Computed values

1. Ta3Nb3V2N8 (P3m1), under uniaxial strain of -1% in the [11-20] direction: GGA-PBE density of states within about 0.4 eV of the Fermi level 0.127 states/eV per atom
2. hexagonal copper monoselenide, under uniaxial strain of +2% in the [0001] direction: LDA density of states within about 0.4 eV of the Fermi level 0.324 states/eV per atom
3. ZrNi6Si6 (P6/mmm), +1.5% axial strain along [0001] at fixed cross-section: GGA-PBEsol density of states within about 0.4 eV of the Fermi level 0.588 states/eV per atom, energy relative to the unstrained cell 3.817 meV/atom, uniaxial stress, positive in tension 6.563 GPa
4. Hf3Al3C5 (P63/mmc): r2SCAN+SOC density of states within about 0.4 eV of the Fermi level 0.076 states/eV per atom
5. HfMn3Fe3SiGe5 (P2), (100) biaxial strain, ε_∥ = +1.6%, ε_⊥ = 0: AM05 density of states within about 0.4 eV of the Fermi level 0.716 states/eV per atom, spin polarisation near the Fermi level -22.87 %, largest spin moment on one atom 1.863 μB
6. Cu2OS (P21/m): GGA-PBE density of states within about 0.4 eV of the Fermi level 0.509 states/eV per atom
7. TaNbSeSTe2 (P3m1), under an applied pressure of 8 GPa: r2SCAN+D3(BJ) density of states within about 0.4 eV of the Fermi level 0.727 states/eV per atom
8. WMoP2I2 (Pmc2_1), under uniaxial strain of +2% in the [001] direction: r2SCAN+D3(BJ) density of states within about 0.4 eV of the Fermi level 0.554 states/eV per atom, energy relative to the unstrained cell 3.402 meV/atom, uniaxial stress, positive in tension 2.629 GPa
9. CaZrNi6Si4 (P6/mmm), using the CaZrRh6Si4 cell parameters: GGA-PBE (remark: doubtful) density of states within about 0.4 eV of the Fermi level 0.878 states/eV per atom
10. Zr2Mo2C3Si (P63mc): GGA-PBEsol density of states within about 0.4 eV of the Fermi level 0.371 states/eV per atom
11. La3FeAl2O9 (P4/mmm), under uniaxial strain of +3% in the [001] direction: GGA-PBE density of states within about 0.4 eV of the Fermi level 0.158 states/eV per atom, spin polarisation near the Fermi level -47.62 %, uniaxial stress, positive in tension 3.142 GPa
12. SnSiGe8C2 (Cm), +0.8% biaxial strain in the (010) plane: PBE+D3(BJ) density of states within about 0.4 eV of the Fermi level 0.102 states/eV per atom
13. Nb4CN3 (P-6m2): r²SCAN density of states within about 0.4 eV of the Fermi level 0.399 states/eV per atom
14. AlBAs2 (C2/m): vdW-DF-C09 density of states within about 0.4 eV of the Fermi level 0.099 states/eV per atom
15. MnFe2Ni9 (P4/mmm), +1.5% biaxial strain in the (001) plane: GGA-PBEsol density of states within about 0.4 eV of the Fermi level 0.851 states/eV per atom, spin polarisation near the Fermi level -35.35 %, largest spin moment on one atom 3.256 μB, energy relative to the unstrained cell 3.850 meV/atom, mean in-plane stress, positive in tension 3.761 GPa
16. Ti2Ta (P3m1): GGA-PBEsol density of states within about 0.4 eV of the Fermi level 1.585 states/eV per atom
17. La3Ir8Ag (R3m): GGA-PBE density of states within about 0.4 eV of the Fermi level 0.756 states/eV per atom
18. palladium disulfide (Pbca), (010) plane strained biaxially by +0.8%: optB88-vdW density of states within about 0.4 eV of the Fermi level 0.193 states/eV per atom
19. lithiated spinel lithium nickelate: GGA-PBEsol density of states within about 0.4 eV of the Fermi level 0.544 states/eV per atom, spin polarisation near the Fermi level 90.23 %, largest spin moment on one atom 0.745 μB
20. molybdenum ditelluride (P2_1/m): LDA density of states within about 0.4 eV of the Fermi level 0.373 states/eV per atom
21. SnSi11 (P3m1), (0001) plane strained biaxially by -1.5%: GGA-PBEsol density of states within about 0.4 eV of the Fermi level 0.090 states/eV per atom, energy relative to the unstrained cell 6.287 meV/atom, mean in-plane stress, positive in tension -3.159 GPa
22. Ti4Co7Ge6 (Im-3m): LAK density of states within about 0.4 eV of the Fermi level 0.519 states/eV per atom
23. Hf2NbTiO8 (P-42m): GGA-PBE (remark: doubtful) density of states within about 0.4 eV of the Fermi level 0.222 states/eV per atom, spin polarisation near the Fermi level 51.68 %
24. FeNi3B3 (Cc), (001) plane strained biaxially by -1.6%: GGA-PBE density of states within about 0.4 eV of the Fermi level 0.567 states/eV per atom, spin polarisation near the Fermi level -18.59 %, largest spin moment on one atom 1.173 μB, energy relative to the unstrained cell 6.301 meV/atom, mean in-plane stress, positive in tension -7.463 GPa
25. PtHgIn (P3m1), P3m1 order with 67% unlike pairs: r²SCAN density of states within about 0.4 eV of the Fermi level 0.373 states/eV per atom
26. Al4HfZrC5 (R3m), (0001) plane strained biaxially by +2.4%: GGA-PBEsol density of states within about 0.4 eV of the Fermi level 0.160 states/eV per atom, energy relative to the unstrained cell 19.09 meV/atom, mean in-plane stress, positive in tension 10.39 GPa
27. GaVC2 (P3m1), (0001) plane strained biaxially by +1%: GGA-PBE (remark: doubtful: the average over energy may be far from the value at the Fermi level itself, and can even change the other way) density of states within about 0.4 eV of the Fermi level 0.364 states/eV per atom
28. HfTiNbN3 (P-3m1), ordered, space group P-3m1, 33% unlike pairs: r²SCAN density of states within about 0.4 eV of the Fermi level 0.395 states/eV per atom, energy relative to the P3m1 order -0.069 meV/atom
29. CoAgNi (P3m1), -1.5% uniaxial strain along [0001]: vdW-DF (remark: doubtful) density of states within about 0.4 eV of the Fermi level 1.203 states/eV per atom, largest spin moment on one atom 1.751 μB, energy relative to the unstrained cell 1.746 meV/atom, uniaxial stress, positive in tension -2.590 GPa
30. Mn3IrO (P-4m2): r²SCAN density of states within about 0.4 eV of the Fermi level 0.426 states/eV per atom, spin polarisation near the Fermi level -12.87 %, largest spin moment on one atom 4.020 μB
31. TaWMo2Se8 (P-6m2), -2.4% biaxial strain in the (0001) plane, other dimensions held: PBE+D3(BJ) density of states within about 0.4 eV of the Fermi level 0.225 states/eV per atom, energy relative to the unstrained cell 17.41 meV/atom, mean in-plane stress, positive in tension -5.896 GPa
32. LiMnSeTe (Cm), -1.5% uniaxial strain along [100]: GGA-PBEsol density of states within about 0.4 eV of the Fermi level 0.275 states/eV per atom, largest spin moment on one atom 3.867 μB, uniaxial stress, positive in tension -0.577 GPa